Computed values

| crystal | case | method | remark | reaction energy (each species adsorbed separately) [eV] |
|---|---|---|---|---|
| reaction iPr-amd* + HI* → HiPr-amd* + I* on Cu(111) | HiPr-amd: N,N'-diisopropylacetamidine, iPr-amd: N,N'-diisopropylacetamidinate | rev-vdW-DF2 | not checked against measurements | -1.78 |